When a Ga atom (neighbours O at 1.87, 1.88, 1.90 and 1.92 Å; nearest metal Ga at 2.94 Å; 2.16 Å from the defect) at an O vacancy (charge +2; the missing O was bonded to 3 Ga; nearest metals Ga at 1.9 Å, Ga at 2.2 Å, Ga at 2.3 Å, Ga at 3.0 Å and Ga at 3.5 Å) in amorphous gallium zinc oxide with an atomic Ga:Zn ratio of 5:1 is calculated with HSE06 on r2SCAN geometries (remark: such values missed their lab check; a learned potential made the glass), the quadrupole coupling C_Q of ⁷¹Ga is 31.9 MHz and the field-gradient asymmetry η is 0.12.
We ran r2SCAN with semicore states on a Ga atom (bonded to 6 O at 1.92 to 2.16 Å) in amorphous Ga$_{2}$O$_{3}$ (a-Ga$_{2}$O$_{3}$) (pristine structure from quench run 5) (remark: such values missed their lab check; a learned potential made the glass) and found that its quadrupole coupling C_Q of ⁷¹Ga is 15.3 MHz.
When a Ga atom (bonded to 4 O; 3.45 Å from the defect) at an O vacancy (charge +2; the missing O was bonded to 2 Ga and 1 Zn; nearest metals Ga at 2.3 Å, Zn at 2.4 Å, Ga at 2.6 Å, Ga at 3.5 Å and Ga at 3.6 Å) in a-InGaZnO (In:Ga:Zn = 1:4:1) is calculated with HSE06 on r2SCAN geometries (remark: such values missed their lab check; a learned potential made the glass), the quadrupole coupling C_Q of ⁷¹Ga is -21.0 MHz.
When a Ga atom (bonded to 4 O; 3.36 Å from the defect) at an O vacancy (charge +2; the missing O was bonded to 3 Ga; nearest metals Ga at 2.7 Å, Ga at 2.7 Å, Ga at 3.3 Å, Zn at 3.3 Å and Ga at 3.3 Å) in amorphous Ga-Zn oxide (Ga:Zn = 2:1) is calculated with HSE06 on r2SCAN geometries (remark: such values missed their lab check; a learned potential made the glass), the quadrupole coupling C_Q of ⁷¹Ga is -29.2 MHz.